Computed values

Compound, Case, Method, Remark, ¹⁷O quadrupolar coupling constant C_Q [MHz], Quadrupolar asymmetry parameter η_Q
amorphous In-Ga-O with In:Ga = 1:5, "O atom (bonded to 1 In and 2 Ga; 2.45 Å from the defect) at interstitial H (charge +1; as a hydroxyl; nearest metals Ga at 2.4 Å, Ga at 2.6 Å, Ga at 2.7 Å, In at 2.8 Å and In at 2.9 Å)", r2SCAN meta-GGA, such values missed their lab check; a learned potential made the glass, 5.31, 0.44